Computed values

At the PBEsol level, S(I) (site 1 of 2) in ordered CuI0.75Cl0.25 (space group P-42m) (under -1% of biaxial strain in the (001) plane (on the ordered crystal's own axes), 8.33% S) (remark: doubtful) shows a lattice constant c of 5.757 Å.
According to optB88-vdW, Nb substituting for Pt in L12 Pt3Ag (space group Pm-3m) (1 in 24) has a density of states within about 0.4 eV of the Fermi level of 0.771 states/eV per atom.
According to SevenNet-l3i5+D3(BJ) (machine-learned potential), SnHgSe2 (space group R3m) has a bulk modulus of 26 GPa.
According to PBEsol, CoCuAl2 (space group Cmme) has a density of states within about 0.4 eV of the Fermi level of 0.161 states/eV per atom, a shear modulus (Hill average) of 93.55 GPa, a Young's modulus (Hill average) of 234.9 GPa, a Poisson's ratio (Hill average) of 0.256, a longitudinal speed of sound in a polycrystal of 6.867 km/s and a transverse speed of sound in a polycrystal of 3.934 km/s.
At the HSE12s level, Li2BaSiSTe3 (space group Cm) shows a mean electron mass of 0.34 electron masses.
According to PBEsol, As(Co) (site 2 of 2) in C14 TaCo2 (space group P6_3/mmc) (1 in 24) has a density of states within about 0.4 eV of the Fermi level of 1.321 states/eV per atom, a net spin moment of the cell of 0.000 μB and a largest spin moment on one atom of 0.000 μB.
According to r²SCAN, wolframite-type GaTaO4(010) surface (5.6 Å film) (remark: doubtful: the cells may differ in a second way, such as a distortion that only some of them made, so their differences needn't come from the stated change) has a surface energy of 0.79 J/m².
According to r²SCAN, Na2HgSnSe4(100) surface (space group I-4) (10.1 Å film) has an electron affinity of 3.58 eV.
According to r²SCAN, HfNi2Te3(110) surface (space group C2/m) (11.2 Å film) has a density of states within about 0.2 eV of the Fermi level of 0.550 states/eV per atom.
At the HISS level, MgPd4Sn2 (space group R-3m) shows a theoretical band gap of 0.00 eV.
According to LDA, V(Se)^× in ordered SnS0.5SeTe0.5 (space group C2/m) (24-atom cell, from the pure elements) has a defect formation energy of 1.01 eV.
At the r²SCAN level, Ni(111) surface (space group Fm-3m) (10.0 Å film) shows a density of states within about 0.2 eV of the Fermi level of 1.071 states/eV per atom, a spin polarisation near the Fermi level of -72.95 % and a largest spin moment on one atom of 0.776 μB.